{"formula": "amorphous SiO2 with 4.1 OH per nm²", "case": "reaction O-H* + SiH(NMe2)3 → O-SiH(NMe2)2* + HNMe2 (SiH(NMe2)3 = tris(dimethylamino)silane) at a full inhibitor layer of (dimethylamino)trimethylsilane (bound by SiMe3(NMe2) + H* → SiC3H9* + C2H7N; 2.8 per nm²), 1.45 nm² cell, gas at 10 Pa", "xc": "transition-state theory on rev-vdW-DF2//r2SCAN+rVV10", "remark": "not checked against measurements; a higher saddle may lie on the way; an unconfirmed saddle; one patch of a glass that a learned potential made; the slab has a lower form; with estimated vibrations", "Arrhenius activation energy of the reaction from the adsorbed state at 250 °C [eV]": 2.30, "log10 of the rate constant from the adsorbed state in s⁻¹ at 250 °C": -11.2, "base-10 logarithm of the reactive sticking coefficient, 250 °C": -25.3}